Computed values

Q: What does r²SCAN give for Co2 Cu1 Hf4 Ir1 in No. 166?
A: The average Bader charge of Hf is 1.48 e, the average Bader charge of Co is -1.13 e, the average Bader charge of Ir is -2.43 e and the average Bader charge of Cu is -1.21 e.

Q: What does r²SCAN+rVV10 give for C10H10O4 in No. 2?
A: The average Bader charge of C is 0.35 e, the average Bader charge of H is 0.14 e and the average Bader charge of O is -1.22 e.